Within DFT (r2SCAN), rhombohedral Ru$_{5}$Co$_{2}$Ni in R-3m, rhombohedral is found to have a formation energy of 0.33 eV/atom.
tetragonal SnSe in I4/mmm, tetragonal was studied in RPA@r²SCAN (remark: doubtful: it includes the strain energy of another functional's geometry), where its formation energy equals -0.39 eV/atom. In the lab, SnSe (Pnma) shows a formation enthalpy of -21.7 kcal/mol (298 K, hot-zone calorimetry).
Within DFT-PBEsol, tetragonal AuGaTeSe in P4mm, tetragonal is found to have a formation energy of -0.16 eV/atom.
Within AM05, monoclinic MgMoSe$_{4}$ in P2/c, monoclinic (remark: doubtful: it includes the strain energy of another functional's geometry) is found to have a formation energy of -0.41 eV/atom.
cubic inverse perovskite Ca$_{3}$GeO was studied in hybrid DFT (HSE06), where its formation energy equals -1.60 eV/atom.
Within DFT-PBEsol, BaCaIr2O8 in C2 is found to have a formation energy of -1.49 eV/atom.
Within optB86b-vdW, Rh5NiAl6 in Cmmm (remark: doubtful: it includes the strain energy of another functional's geometry) is found to have a formation energy of -0.98 eV/atom.
MgLiP in P4/nmm was studied in PET-OMat-S (machine-learned potential), where its formation energy equals -0.70 eV/atom.
Fe2LaO in Imma was studied in DFT-PBEsol, where its formation energy equals -0.62 eV/atom.
Within OFR2, tetragonal Ti$_{3}$NbCu$_{2}$ in P4/mmm, tetragonal is found to have a formation energy of 0.00 eV/atom.
TiNb2Si2 in P4/mbm was studied in DFT (LDA) (remark: doubtful: it includes the strain energy of another functional's geometry), where its formation energy equals -0.81 eV/atom.
Within rMS-RPBEl, rhombohedral MgTi$_{3}$Fe$_{4}$ in R-3m, rhombohedral (remark: doubtful: it includes the strain energy of another functional's geometry) is found to have a formation energy of -0.11 eV/atom.
SrHF in P4/nmm was studied in GAM, where its formation energy equals -2.12 eV/atom.
Within DFT-PBEsol, tetragonal VPt$_{8}$ in I4/mmm, tetragonal is found to have a formation energy of -0.29 eV/atom.
BaCaMo2O8 in I-4 was studied in vdW-DF-C09 (remark: doubtful: it includes the strain energy of another functional's geometry), where its formation energy equals -2.77 eV/atom.
Within TPSS, monoclinic HfSnPtTe$_{6}$ in Cm, monoclinic (remark: doubtful: it includes the strain energy of another functional's geometry) is found to have a formation energy of -0.38 eV/atom.